According to derived from G0W0 from HSE06, LaBi2O4Cl [P21/c] (start: HSE06) has a widening of HSE06's gap by G0W0 of 0.60 eV.

According to derived from G0W0 from HSE06, MgZn4S5 [P3m1] has a widening of HSE06's gap by G0W0 of 0.66 eV.

According to derived from G0W0 from HSE06, thallium promethium sulfide (Tl3PmS3) [No. 11] (remark: 4f levels left out) has a widening of HSE06's gap by G0W0 of 0.49 eV.

At the derived from G0W0 from HSE06 level, YSb3S6 [P21/m] (start: HSE06) shows a widening of HSE06's gap by G0W0 of 0.23 eV.